At the r²SCAN + SOC + Boltzmann transport with a constant mean free path level, LaPtSi₂ (#63) (DFT-r2SCAN optimised structure, c0 < a0 < b0) (remark: not checked against measurements) shows a transverse ordinary magnetoresistance Δρ/ρ0 (three-axis mean, B × mean free path = 100 T·nm) of 1.7 %, a transverse ordinary magnetoresistance Δρ/ρ0 (three-axis mean, B × mean free path = 1000 T·nm) of 43 %, an orbital Δρ/ρ (B ∥ I, three-axis average, Bℓ = 100 T nm) of 0.57 % and an orbital Δρ/ρ (B ∥ I, three-axis average, Bℓ = 1000 T nm) of 12 %.

According to r²SCAN+rVV10, SiH₂ adsorbate on the clean (0001) surface of ruthenium (undissociated, 0.99 molecules/nm²) (remark: this method missed its lab check; partly dissociated, with a bond stretched by over 18%; at best metastable, as a reacted form is lower in r2SCAN+rVV10) has an electronic adsorption energy ΔE_ads, exothermic negative of -5.06 eV.

According to r²SCAN+rVV10, Sn(NMe2)4 adsorbed on chlorinated monoclinic HfO2(-111), with 2.3 terminal Cl and 6.9 bridging Cl per nm² (undissociated, 0.76 molecules/nm²) has a min. nonbonded d(H···Cl), H in adsorbate, Cl in surface of 2.72 Å, a largest Sn-N bond length change, adsorbed minus free molecule of -0.014 Å and a largest C-N bond length change, adsorbed minus free molecule of -0.010 Å.

According to DFT-HSE06, Ge on Cu's site in Cu2O (Pn-3m) (remark: a further charge may be stable) has a most positive stable charge state of 1 e and a lower limit of the stable charge states of -1 e.

At the transition-state theory on r²SCAN+rVV10 level, the reaction N-H* + Hf(NMe2)4 → N-Hf(NMe2)3* + HNMe2 (Hf(NMe2)4 = tetrakis(dimethylamido)hafnium) at a full inhibitor layer of acetylacetone (enol) (bound by Hacac + NH2* → C5H7O2* + NH3; 3.4 per nm²) on amorphous Si3N4 with 4.3 NH2 and 4.3 NH per nm² (1.16 nm² cell, gas at 10 Pa) (remark: not checked against measurements; from a constrained structure, not a true saddle; its edge-sharing tetrahedra may be unusually reactive; one patch of a glass that a learned potential made; the slab has a lower form; with estimated vibrations) shows a log10 of the first-order pre-exponential factor for reaction of the adsorbed species in s⁻¹ at 250 °C of 13.1 and a log10 of the first-order rate constant for reaction of the adsorbed species, in s⁻¹, at 250 °C of -43.3.

At the LAK on r²SCAN geometries level, a Ga atom (bonded to 4 O; 3.60 Å from the defect) at an O vacancy holding one H (charge +1; as H on metal; the missing O was bonded to 2 In and 1 Zn; nearest metals In at 2.0 Å, In at 2.2 Å, Zn at 2.6 Å, Ga at 3.4 Å and Ga at 3.6 Å) in amorphous-phase InGaZnO₄ (remark: such values missed their lab check; a learned potential made the glass; includes a lasting rearrangement of the glass; the sign means little, as η is near 1) shows a ⁷¹Ga C_Q of -15.0 MHz.

According to transition-state theory on optB88-vdW//r²SCAN+rVV10, MoCl5 adsorbed on a full inhibitor layer of 1,2,4-triazole (bound by triazole + OH* → C2H2N3* + H2O; 2.7 per nm²) on a-Al₂O₃ with a surface OH coverage of 7.2 per nm² (surface cell area 1.11 nm²) (remark: not checked against measurements; one patch of a glass that a learned potential made; the slab has a lower form; with estimated vibrations) has an Arrhenius activation energy for molecular desorption (400 °C) of 1.75 eV, a 250 °C rate constant for desorption as the intact molecule, as log10(k/s⁻¹) of 0.9, a 400 °C rate constant for desorption as the intact molecule, as log10(k/s⁻¹) of 4.7 and a 550 °C rate constant for desorption as the intact molecule, as log10(k/s⁻¹) of 7.1.

According to r²SCAN molecular dynamics, a recoiling Si atom in Si (Fd-3m) (bonded to 4 Si, 144-atom cell at 0 K, kicked along [0.33 0.32 1], 30° from pointing at a bonded neighbour, on a line that passes 1.2 Å from the Si atom 2.0 Å ahead) has a maximum kinetic energy of any atom other than the PKA at a recoil energy of 6.91 eV of 2.7 eV, a maximum kinetic energy of any atom other than the PKA at a recoil energy of 9.95 eV of 3.4 eV, a maximum kinetic energy of any atom other than the PKA at a recoil energy of 11.9 eV of 4.0 eV, a maximum kinetic energy of any atom other than the PKA at a recoil energy of 14.3 eV of 4.7 eV, a maximum kinetic energy of any atom other than the PKA at a recoil energy of 17.2 eV of 5.4 eV and a maximum kinetic energy of any atom other than the PKA at a recoil energy of 20.6 eV of 6.2 eV.

At the r²SCAN+rVV10 level, one NH3 molecule in low-density amorphous form of SiO₂ (most stable site in a single supercell, center 2.16 Å from the nearest unperturbed host atom, shortest guest–host distance d(N–Si) = 1.90 Å) (remark: not checked against measurements; the glass is a bond-switching model) shows a solution energy (relative to the free gas, negative if bound) of -0.77 eV and a ZPE correction to E_sol of 0.16 eV.

At the harmonic transition-state theory on r²SCAN+rVV10//rev-vdW-DF2 level, the dissociation of adsorbed Si₂H₆ into adsorbed SiH₃SiH₂ and H on the Si-terminated C54-TiSi₂(111) surface precovered with 3.7 N(CH₃)₂/nm² (supercell area of 1.36 nm²) (remark: the same calculation in rev-vdW-DF2 missed its lab check on clean surfaces' barriers; an adsorbed state may be short-lived; it may split as it lands; the layer rearranges into a higher form than its reference, and a lower one may exist; the barrier may be far too high, as the top wasn't joined to the reactant; no saddle, as the path falls straight to the products) shows a log10(k1/s⁻¹), forward step, T = 200 °C of 2.2, a log10(k1/s⁻¹), forward step, T = 300 °C of 3.5 and a log10(k1/s⁻¹), forward step, T = 400 °C of 4.5.

At the r²SCAN+rVV10 on rescaled PBEsol geometries level, the [011]-oriented step edge on the (100) face of Rh (#225) (non-reconstructed (5 -1 1) vicinal slab, 1 ML step height, 6.7 Å terrace width) (remark: such dipoles came out smaller than the few measured ones) shows a step dipole per period along the edge (positive values lower the work function) of 0.106 D.

According to DD-PBE0 on HSE06 geometries, C on La's site in hexagonal La2O3 (P-3m1) (charge +3, spin 1, about C1 symmetry, nucleus: C with 3 O at 1.28 to 1.31 Å and 2 La at 3.10 to 3.21 Å, part of the defect, 3.82 Å from the atom with the most spin) (remark: a lower, rearranged state exists; not fully relaxed) has an isotropic ¹³C hyperfine coupling constant of -1.76 MHz, a dipolar ¹³C hyperfine coupling constant T (A∥ = a_iso + 2T) of 0.34 MHz and a net unpaired spin inside the atomic Voronoi polyhedron of -0.002 electrons.